First-principles data

According to GGA-PBEsol, Mg diffusion along the (11-21)[1-100] symmetric tilt grain boundary in hcp Ru (remark: the same calculation in r2SCAN missed its lab check) has a solute segregation energy from the preferred site in bulk ruthenium (negative for binding) of -0.63 eV.